compound	symmetry	case	method	remark	result
Sr2MgAg3Bi4 intermetallic	#21	substitutional Na impurity at the Sr site (Na_{Sr}), 1 in every 6 substituted	r2SCAN meta-GGA	-	density of states N(E) averaged over approximately EF ± 0.4 eV 0.151 states/eV per atom
Mg2Au3Ag4 intermetallic	#12	(100) surface plane, 8.7 Å thick layer	DFT-LDA	-	calculated Eg 0.00 eV
In5P4As (11-20)	#166	7.7 Å thick layer	r2SCAN+SOC	-	work function 4.88 eV
Co5Pt2 intermetallic	#12	(001) surface plane, 17.1 Å thick layer	N12	-	work function 4.30 eV
calcium pyroniobate	#12	substitutional Bi impurity at the Ca site (Bi_{Ca}), 1 in every 6 substituted	HSE06 hybrid DFT	doubtful: the result may have an error that comes from the set-up or the analysis	maximum spin magnetic moment on a single atom 0.195 Bohr magnetons
Ba2Sr6Ca intermetallic	#12	(100) surface plane, 18.7 Å thick layer	HSE06 hybrid DFT	-	density of states N(E) averaged over approximately EF ± 0.2 eV 1.199 states/eV per atom
Ru2RhPt intermetallic	#99	(110) surface plane, 5.7 Å thick layer	BEEF-vdW	-	density of states N(E) averaged over approximately EF ± 0.2 eV 1.494 states/eV per atom
InGa7P7As	#8	neutral As self-interstitial (As_{i}), 32-atom supercell, referenced to the pure elements	PET-OMat-S (machine-learned potential)	-	formation energy 3.23 eV
Mo2S2SeTe	#12	nanosheet, N = 2 layers	r2SCAN+D3(BJ)	-	average electron effective mass 0.60 m_e
tantalum ruthenium nitride Ta2RuN3	#189	(10-10) surface plane, 13.3 Å thick layer	r2SCAN meta-GGA	-	work function 4.75 eV
Mg4PdZn2 intermetallic	#166	substitutional In impurity at the Mg site (In_{Mg}) (7-fold site), 1 in every 16 substituted	MS-B86bl	-	density of states N(E) averaged over approximately EF ± 0.4 eV 0.325 states/eV per atom
TaNb3Mn2Ru6 intermetallic	#107	-	AM05	doubtful: it includes the strain energy of another functional's geometry	enthalpy of formation -0.13 eV/atom
HfFe4Ge6	I-42m	-	HSE06 hybrid DFT	-	calculated largest energy gap near the Fermi level 0.754 eV; calculated HOMO-LUMO gap 0.754 eV
cadmium gallium hafnium oxide CdGa2HfO6	#164	-	DFT (PBEsol)	-	calculated Eg 1.12 eV
Ga3Al3Sb2PAs3	Cm	-	DFT-LDA	-	volume per atom 23.9 A^3/atom
zirconium platinum germanide Zr2PtGe	#11	-	DFT (PBEsol)	-	volume per atom 18.9 A^3/atom